Computed values

MACE-MPA-0 (machine-learned potential) predicts that GeO4Pb in P21/c has an energy of formation of -1.24 eV/atom. Experimentally, unstrained SiO2 (amorphous) has an electronic permittivity of 2.25. Experimentally, unstrained SiO2 (amorphous, fused silica) has a refractive index of 1.45 (visible). r²SCAN gives SiO2 in Ibam (-3.6% biaxial strain in the (010) plane, other dimensions held) a lowest optical phonon at the zone centre (negative if imaginary) of -88.50 cm⁻¹, a mean electronic relative permittivity of 2.433 and a long-wavelength refractive index (mean over directions) of 1.560. MACE-MPA-0 (machine-learned potential) predicts that La2ZnAgGe2 (lanthanum zinc silver germanide) in P-6m2 has a bulk modulus of 64 GPa. HSE06 gives CaPtPb2O6 in Cmmm (+4.5% uniaxial strain along [100]) a theoretical band gap of 0.00 eV. r²SCAN gives Ta5W intermetallic in P2/m a theoretical band gap of 0.00 eV. PET-OMat-S (machine-learned potential) predicts that As4Ge3 in I-43d has a volume of 23.6 Å³/atom. BLYP predicts that Zr6Cr3Ir2Pt intermetallic in Cmmm (remark: doubtful: it includes the strain energy of another functional's geometry) has an energy of formation of -0.46 eV/atom. PET-OMAD-S (machine-learned potential) predicts that ordered LaW2Si0.5Ge1.5C in I4mm has an energy of formation of -0.35 eV/atom.